Simulation summary

Within r²SCAN+rVV10//rev-vdW-DF2, AlH(N(CH$_{3}$)$_{3}$)* decomposition to AlH* and N(CH$_{3}$)$_{3}$* on the aluminum-terminated (100) surface of RuAl (remark: this method puts whole depositions too far uphill) is found to have a reaction energy with each species adsorbed separately of -0.23 eV.
Within PBEsol on r²SCAN geometries, Ni substituting for Zr (NiZr) in ZrB$_{2}$ (P6/mmm) (chemical potentials bounded by the elemental phases or spontaneous vacancy formation, competing compounds not considered) (remark: not checked against measurements; may not be converged with the cell's size) is found to have a dissolution energy of Ni from bulk Ni (Zr-rich) of 4.71 eV and a dissolution energy of Ni from bulk Ni (B-rich) of 1.47 eV.
2H-WSe2 (P63/mmc) with Ta on 3.12% of the W sites (5.0×10²⁰ cm⁻³) (bulk layered crystal, periodic array of neutral dopants, at the undoped r2SCAN+rVV10 lattice, no spin-orbit coupling) was studied in LAK on r²SCAN+rVV10 geometries (remark: the same calculation in HSE06 missed its lab check; the sampled k-points may miss some valleys), where its optical mass of the pristine host at the same hole density with compensating jellium equals 0.838 m0 and its unscreened Drude plasma frequency of the pure host with equivalent jellium-compensated hole doping equals 0.910 eV.
Within rev-vdW-DF2, CCHCHCHC_ads on ruthenium (10$\bar{1}$5) (remark: this method missed its lab check) is found to have a formation energy ΔE$_{f}$ with respect to gaseous CH$_{4}$ and H$_{2}$ of 3.40 eV.
Substitutional Be (BeIr) in fcc Ir (Fm$\bar{3}$m) was studied in PBEsol (remark: this method missed its lab check), where its diagonal component of the isotropic elastic dipole tensor, P$_{11}$ = P$_{22}$ = P$_{33}$ (positive for lattice expansion) equals -8.8 eV.
Within optB88-vdW//rev-vdW-DF2, CH$_{2}$NHC adsorbate on Ni-terminated δ-Ni$_{2}$Si(100) (lattice axes b < a < c) (remark: the same calculation in rev-vdW-DF2 missed its lab check) is found to have a formation energy referenced to gas-phase CH$_{4}$, NH$_{3}$ and H$_{2}$ of 3.35 eV.
Within PBEsol, the band of the antisymmetric C-H stretch of CH3 bonded to Si (24 modes per cell) on (101) surface of low cristobalite (SiO$_{2}$) carrying 2.4 Me3SiO and 2.4 OH groups per nm² (A$_{cell}$ = 1.6 nm²) (remark: not checked against measurements; one of several forms of this termination; rough, from few k-points) is found to have an I$_{IR}$ per cell (in-plane, x + y) of 77 km/mol.
monoclinic P21/c HfO$_{2}$ with 6.25% Y substitution on the cation sublattice and, on the O sublattice, 1.56% charge-compensating plus 1.56% uncompensated vacancies (relaxed lattice parameters and positions (zero stress), one Hf$_{30}$Y$_{2}$O$_{62}$ SQS, no configurational averaging) was studied in HSE06 (remark: not checked against measurements), where its mean static dielectric constant at fixed strain equals 17.0, its tr(ε$_{∞}$)/3 equals 4.36, its minimum principal static dielectric constant (clamped, constant strain) equals 14.5, its intermediate principal component of the static permittivity tensor (clamped) equals 17.5 and its largest principal static dielectric constant at fixed strain equals 18.9.
Within G0W0 from r²SCAN + r²SCAN relaxation energies, Cu on Zr's site in HfZrO4 (P21) (an ordered alloy) (remark: less sure for a partly filled d or f shell; the carriers may be the host's own; a charge may not be stable; the host's gap may be too narrow; not converged with the cell's size; not checked against measurements) is found to have a (3+/2+) defect level above the top of the valence band of 0.44 eV.
gaseous In(MeCp) (name: (methylcyclopentadienyl)indium) was studied in ωB97M-V//ωB97X-D3(BJ) (remark: not checked against measurements), where its IE_v equals 8.07 eV.
An O atom (bonded to 2 In, 1 Ga and 1 Zn; 3.01 Å from the defect) at an O vacancy (charge 0; the missing O was bonded to 2 In and 1 Ga; nearest metals In at 1.7 Å, In at 2.1 Å, Ga at 2.4 Å, Ga at 3.1 Å and Ga at 3.4 Å) in amorphous InGaZnO$_{4}$ quenched at 270 K/ps was studied in LAK on r²SCAN geometries (remark: such values missed their lab check; a learned potential made the glass; the structure isn't a minimum in HSE06), where its ¹⁷O QCC (C_Q) equals -1.33 MHz.
Na substituting for Si (NaSi) in 4H-SiC (4H polytype, quasi-cubic Si site, charge q = 0, spin moment 3 μ$_{B}$, defect density 1 × 10²⁰ cm⁻³) was studied in r²SCAN + T-matrix and Boltzmann transport (remark: this method missed its lab check; leaves out scattering by the defect's spin or reorientation; the change in the bonds probably reaches beyond the atoms calculated), where its mean phonon-defect scattering rate at 2 THz (force-constant perturbation only) equals 0.76 ns⁻¹, its mean phonon-defect scattering rate at 3 THz (force-constant perturbation only) equals 5.4 ns⁻¹, its mean phonon-defect scattering rate at 4 THz (force-constant perturbation only) equals 52 ns⁻¹, its mean phonon-defect scattering rate at 6 THz (force-constant perturbation only) equals 130 ns⁻¹, its mean phonon-defect scattering rate at 8 THz (force-constant perturbation only) equals 110 ns⁻¹ and its mean phonon-defect scattering rate at 12 THz (force-constant perturbation only) equals 120 ns⁻¹.
Within HSE06//r²SCAN+rVV10, initially bare amorphous HfO2, after replacing 10.0 O per nm² by S (1.20 nm² cell) (remark: a rebuilt layer, which a real surface needn't reach; one patch of a glass that a learned potential made; the slab may be too thin) is found to have a surface-modification-induced change in vacuum level relative to the electrostatic potential at the slab center of 1.54 eV.
the aqueous reaction Si(NH2)3(N(CH3)(SiH3)) + H3PO4 → SiH3(NHCH3) + Si(NH2)3(OP(O)(OH)2) (undissociated molecules at 1 mol/L in pure water, no explicit solvent) was studied in LC-ωPBE-D3(BJ)/SMD//B3LYP-D4 (remark: checked against only a few measurements), where its free-energy change ΔG from reactants to products at 25 °C equals -87.2 kJ/mol.
the copper (100) face carrying 25% of a monolayer of N was studied in r²SCAN+rVV10 (remark: the added element's arrangement is assumed), where its E$_{vac}$ − E$_{F}$ equals 5.0 eV.
L12 SnNi$_{3}$ (r²SCAN geometry) was studied in LAK, where its mean Fermi velocity v$_{F}$ equals 1.86 ×10⁵ m/s.
Within r2SCAN, the He–vacancy complex in W (Im$\bar{3}$m) (exposed to He at a partial pressure of 1 bar, vacancy population equilibrated, in the absence of compound formation) (remark: not checked against measurements) is found to have a log10 of the equilibrium concentration of dissolved He in atoms per host atom at 100 °C of -77.2, a log10 of the equilibrium concentration of dissolved He in atoms per host atom at 400 °C of -45.6 and a log10 of the equilibrium concentration of dissolved He in atoms per host atom at 800 °C of -30.9.
Si–N bond cleavage by HF together with H$_{3}$O⁺ in the silicon nitride cluster model Si(NH$_{2}$)$_{3}$-NHSi(NH$_{2}$)$_{3}$ in aqueous solution (3 extra explicit H2O, [preassociated etchant] = 1 M, associative mechanism) was studied in ωB97M-V/SMD//B3LYP-D4 (remark: this method missed its lab check; probably overstates the barrier, as another protonated group would leave first; ωB97M-V's Si-N barriers are far below those from measured etch rates), where its gas-phase electronic component of the free-energy barrier at 25 °C equals 48.6 kJ/mol, its continuum solvation correction ΔΔG_solv to the free-energy barrier at 25 °C equals 10.4 kJ/mol, its ΔZPE term of the free-energy barrier ΔG‡ at 25 °C equals -6.3 kJ/mol, its thermal enthalpy contribution to ΔG‡ at 25 °C equals 1.1 kJ/mol and its −TΔS contribution to ΔG‡ at 25 °C equals -2.6 kJ/mol.
gaseous Mo(NtBu)2(NH2)2⁻ (doublet, anion of: diamidobis(tert-butylimido)molybdenum) was studied in ωB97X-D3(BJ), where its highest Hirshfeld spin population on one tert-butylimido ligand equals 0.03 and its Hirshfeld spin population on each NH2 ligand equals 0.07.
Within optB88-vdW//rev-vdW-DF2, the Al$_{2}$Pt(311) surface (Fm$\bar{3}$m) (outer planes as cut: Al/Pt/Al/Al at depths of 0.0/0.4/0.9/1.8 Å) (remark: not checked against measurements; the surface reconstructs far from this termination) is found to have an E$_{vac}$ − E$_{F}$ of 4.5 eV.
antipolar Pbca-ZrO$_{2}$ with 6.25% of the host cations replaced by germanium (coherent with the (001) plane of the polar phase at -3% biaxial strain, in its own most stable orientation, one SQS supercell (Zr$_{30}$Ge$_{2}$O$_{64}$)) was studied in r²SCAN+rVV10, where its mean Bader net atomic charge on germanium equals 2.50 e, its mean Bader net atomic charge on zirconium equals 2.69 e and its mean Bader net atomic charge on oxygen equals -1.34 e.
gaseous Hf(NH2) (name: amidohafnium) was studied in binary-encounter-Bethe (BEB) theory on Hartree-Fock orbitals with an ωB97M-V threshold (remark: not checked against measurements; its ionization threshold is unsure; Hartree-Fock's electronic state may differ from DFT's), where its ⟨σ$_{ion}$ v⟩ for Maxwellian electrons at kT_e = 2 eV equals 2.3e-15 m³/s, its ⟨σ$_{ion}$ v⟩ for Maxwellian electrons at kT_e = 3 eV equals 9.6e-15 m³/s, its ⟨σ$_{ion}$ v⟩ for Maxwellian electrons at kT_e = 5 eV equals 3.4e-14 m³/s and its ⟨σ$_{ion}$ v⟩ for Maxwellian electrons at kT_e = 10 eV equals 1.1e-13 m³/s.
the decomposition of chemisorbed or physisorbed CH$_{3}$CO to surface-bound CH$_{3}$C and O on Co/Si-terminated CoSi$_{2}$(110) was studied in harmonic transition-state theory on optB88-vdW//rev-vdW-DF2 (remark: the same calculation in rev-vdW-DF2 missed its lab check on barriers), where its lg(k$_{fwd}$/s⁻¹) at 200 °C equals 7.0, its lg(k$_{fwd}$/s⁻¹) at 300 °C equals 7.9, its lg(k$_{fwd}$/s⁻¹) at 400 °C equals 8.6 and its log10 of the reverse rate constant in s⁻¹ at 300 °C, per site at unit coverages equals -2.5.
the gas-phase dissociative ionization e⁻ + AlMe2(NiPr2) → AlMe(NiPr2)⁺ + CH3 + 2 e⁻ was studied in B2GP-PLYP-D3(BJ)//ωB97X-D3(BJ) (remark: not checked against measurements), where its thermodynamic threshold energy at 0 K equals 8.97 eV.